Calculated properties

DFT (r2SCAN) run on orthorhombic TaVCoPt (space group Pmmm, No. 47) finished: electrons per atom (filled shells, Ta 5d) = 4.1, band centre from the Fermi level (filled shells, Ta 5d) = -2.93 eV, electrons per atom (filled shells, V 3d) = 3.9, band centre from the Fermi level (filled shells, V 3d) = -1.93 eV, electrons per atom (filled shells, Co 3d) = 7.8, band centre from the Fermi level (filled shells, Co 3d) = -2.16 eV